Simulation summary

When a Te atom (in C3H9ClSbSiTe; bonded to Si and Sb) of the adsorbed product of the step O-SbCl2* + Te(SiMe3)2 → O-SbCl(Te(SiMe3))* + SiMe3Cl (earlier: SbCl3 binds at O-H and loses Cl as HCl) on (101)-oriented α-cristobalite SiO2 with a single-silanol surface concentration of 4.9 × 10¹⁴ cm⁻² (adsorbed at a surface density of 0.61 × 10¹⁴ per cm²) is calculated with HSE06 ΔSCF on r2SCAN+rVV10 geometries (remark: not checked against measurements; the product may have lower forms; less sure, as electrons probably drifted into a level that the hole pulls down), the core-level Te 3d5/2 binding-energy shift (relative to Te bonded to 2 Si in gaseous Te(SiMe3)2) is 0.04 eV.